First-principles data

compound	case	method	remark	effective electron correlation energy, U_eff, of the defect in charge state +1 [eV]
near-interface carbon interstitial in SiO2/4H-SiC(11-20)	2.5 Å into the amorphous SiO2 from interface 2, bonded to 2 O + 1 Si at charge +2, bonded to 2 O + 1 Si at charge -2	HISS	one site in one model; includes a wider rearrangement of the stack; its rebonding leaves an atom further out short of a bond; the defect moves or rebonds away from this site; not converged with the cell's size; the same calculation in HSE06 missed its lab check	1.53